First-principles data

Formula  Case  Method  Remark  Result
Si(110), with one H on each top Si atom  etch step (*Si)(*SiH)2SiH + HBr(g) → (*Si)(*SiH)SiHBr + *SiH2 (HBr breaking the Si-Si chain bond), 1.25 nm² cell  transition-state theory on rev-vdW-DF2//r2SCAN+rVV10  r2SCAN+rVV10 missed its lab check on barriers  log10 of the reaction rate per free site in s⁻¹ from the gas phase at 1 Torr and 25 °C -19.3; log10 of the reaction rate per free site in s⁻¹ from the gas phase at 1 Torr and 250 °C -9.7; log10 of the reaction rate per free site in s⁻¹ from the gas phase at 1 Torr and 600 °C -4.4; base-10 logarithm of the first-order rate constant in s⁻¹ for reaction of the adsorbed reactant at 25 °C -12.4; base-10 logarithm of the first-order rate constant in s⁻¹ for reaction of the adsorbed reactant at 250 °C -1.8
amorphous SiO2 with 1.4 free OH per nm²  etch step (*O)2SiF2 + H2O(g) → (*O)SiF2(OH) + *OH (H2O breaking the Si-O back bond; once the site has reacted with 1 HF), at the Si that starts bonded to F at 1.58, F at 1.58, O at 1.59 and O at 1.60 Å, whose 1.60 Å bond breaks, 1.45 nm² cell  transition-state theory on HSE06-D3(BJ)//r2SCAN+rVV10 with a CCSD(T) cluster correction  r2SCAN+rVV10 missed its lab check on barriers; one patch of a glass that a learned potential made; one site of one small amorphous model; the surface is metastable, as it has a lower form  log10 of the reaction rate per free site in s⁻¹ from the gas phase at 1 Torr and 25 °C -12.0; log10 of the reaction rate per free site in s⁻¹ from the gas phase at 1 Torr and 250 °C -6.0; log10 of the reaction rate per free site in s⁻¹ from the gas phase at 1 Torr and 600 °C -2.7; base-10 logarithm of the first-order rate constant in s⁻¹ for reaction of the adsorbed reactant at 25 °C -7.2; base-10 logarithm of the first-order rate constant in s⁻¹ for reaction of the adsorbed reactant at 250 °C 0.8; base-10 logarithm of the first-order rate constant in s⁻¹ for reaction of the adsorbed reactant at 600 °C 5.0
2×1-reconstructed Si0.5Ge0.5(100) surface, one Cl per dimer atom  etch step (*Ge)(*Si)SiCl2 + HCl(g) → (*Si)SiCl3 + *GeH (HCl breaking the Si-Ge back bond; once the site has reacted with 1 HCl), 1.22 nm² cell  transition-state theory on RPBE//r2SCAN+rVV10  r2SCAN+rVV10 missed its lab check on barriers; includes the strain of a crowded layer; one random arrangement of the alloy  log10 of the reaction rate per free site (s⁻¹) from the gas at 1 Torr and 25 °C -32.6; log10 of the reaction rate per free site (s⁻¹) from the gas at 1 Torr and 250 °C -17.6; log10 of the reaction rate per free site (s⁻¹) from the gas at 1 Torr and 600 °C -9.4
clean Si(001)-2x1  reaction SiH2Cl2(g) → SiHCl2* + H* (dissociative adsorption; SiHCl2 goes to the P atom and H to the Si atom) at the two atoms of one dimer (bare Si and bare P), 2.36 nm² cell  transition-state theory on RPBE//r2SCAN+rVV10  r2SCAN+rVV10 missed its lab check on barriers; a lower path may exist  log10 of the reaction rate per free site in s⁻¹ from the gas at 1 Torr and 400 °C -4.3; log10 of the reaction rate per free site in s⁻¹ from the gas at 1 Torr and 600 °C -2.9; log10 of the reaction rate per free site in s⁻¹ from the gas at 1 Torr and 800 °C -2.1; log10 of the reaction rate per free site in s⁻¹ from the gas at 1 Torr and 1000 °C -1.4
dimerized Ge(100)-(2×1) with one terminal Ge-H bond per dimer atom  etch step (*Ge)2(*GeH)GeF + HCl(g) → (*Ge)2GeClF + *GeH2 (HCl breaking the Ge-Ge dimer bond), 1.28 nm² cell  transition-state theory on rev-vdW-DF2//r2SCAN+rVV10  r2SCAN+rVV10 missed its lab check on barriers  log10 of the reaction rate per free site in s⁻¹ from the gas phase at 1 Torr and 25 °C -11.4; log10 of the reaction rate per free site in s⁻¹ from the gas phase at 1 Torr and 250 °C -5.0; log10 of the reaction rate per free site in s⁻¹ from the gas phase at 1 Torr and 600 °C -1.5; base-10 logarithm of the first-order rate constant in s⁻¹ for reaction of the adsorbed reactant at 25 °C -7.1; base-10 logarithm of the first-order rate constant in s⁻¹ for reaction of the adsorbed reactant at 250 °C 1.4; base-10 logarithm of the first-order rate constant in s⁻¹ for reaction of the adsorbed reactant at 600 °C 5.9
fluorinated monoclinic HfO2(-111), with 18.3 F per nm²  ligand transfer F* + BCl3 → Cl* + BFCl2, which hands Cl to a top Hf atom (originally bonded to 5 F and 3 O), 1.31 nm² cell  transition-state theory on HSE06-D3(BJ)//r2SCAN+rVV10  r2SCAN+rVV10 missed its lab check on barriers; a lower path may exist; a surface atom is also pulled from its site; the starting site has a lower form; the surface is metastable, as it has a lower form  log10 of the reaction rate per free site (s⁻¹) from the gas at 1 Torr and 150 °C -3.6; log10 of the reaction rate per free site (s⁻¹) from the gas at 1 Torr and 250 °C -2.7; log10 of the reaction rate per free site (s⁻¹) from the gas at 1 Torr and 350 °C -2.0; log10 of the first-order rate constant in s⁻¹ for reaction of the adsorbed reactant at 150 °C 1.8; log10 of the first-order rate constant in s⁻¹ for reaction of the adsorbed reactant at 250 °C 3.7; log10 of the first-order rate constant in s⁻¹ for reaction of the adsorbed reactant at 350 °C 5.0
(0001) surface of β-Si3N4 covered by 6.0 NH2 and 6.0 NH per nm²  reaction N-H* + SiH3(NSi2H6) → N-SiH3* + disilazane (first ligand exchange), 1.50 nm² cell  transition-state theory on ωB97M-V//r2SCAN+rVV10  r2SCAN+rVV10 missed its lab check on barriers; a higher saddle may lie on the way; a lower path may exist  log10 of the reaction rate per free site in s⁻¹ from the gas at 1 Torr and 100 °C -8.5; log10 of the reaction rate per free site in s⁻¹ from the gas at 1 Torr and 200 °C -6.9; log10 of the reaction rate per free site in s⁻¹ from the gas at 1 Torr and 300 °C -5.8; log10 of the reaction rate per free site in s⁻¹ from the gas at 1 Torr and 400 °C -5.0; log₁₀ of the first-order rate constant for reaction from the adsorbed state, in s⁻¹, at 100 °C -3.1; log₁₀ of the first-order rate constant for reaction from the adsorbed state, in s⁻¹, at 200 °C -0.1
H-terminated 4H-SiC(0001)  reaction NH3(g) + H* → NH2* + H2(g) (exchange with a surface group; the two bonds swap partners) at a surface Si atom, 0.98 nm² cell  transition-state theory on ωB97M-V//r2SCAN+rVV10  not checked against measurements  log10 of the reaction rate per free site in s⁻¹ from the gas at 1 Torr and 1100 °C -3.3; log10 of the reaction rate per free site in s⁻¹ from the gas at 1 Torr and 1350 °C -2.3; log10 of the reaction rate per free site in s⁻¹ from the gas at 1 Torr and 1600 °C -1.6